r2SCAN run on O vacancy near the interface of SiO2 on Si0.75Ge0.25(001) at the in-plane lattice constant of Si, a-SiO2 side, 2.7 Å from interface 1, site with 2 Si nearest neighbors (remark: one site in one model; one charge is only metastable; not converged with the cell's size; the same calculation in HSE06 missed its lab check) finished: transition level above valence band of Si0.75Ge0.25 (+2/+1) = -0.90 eV, transition level above valence band of Si0.75Ge0.25 (+2/0) = -1.95 eV